MnNi4Zn3 [R-3m], (01-18) surface by RPBE -> H adsorption energy (RPBE) -0.52 eV
Y₃MnAu₅ (0001) surface [R3̄], slab: large by RPBE -> H adsorption energy (RPBE) -0.065 eV
tungsten aluminum boride MAB phase (010) surface by RPBE -> H adsorption energy (RPBE) -0.75 eV
TaFeGe (101) surface [Pnma] by RPBE -> H adsorption energy (RPBE) -0.86 eV